DFT results

## amorphous HfO2 surface with an OH density of 6.7 nm⁻², reaction Si(nBu)(OH)3 → C4H11O3Si* + H* (by O-H scission; Si(nBu)(OH)3 = butyltrihydroxysilane), 1.19 nm² cell
r2SCAN+rVV10 results
remark: one patch of a glass that a learned potential made; other bonds change too
Bader charge of the reacting Hf atom at the transition state: 2.74 e
Bader charge of the reacting H atom at the transition state: 0.67 e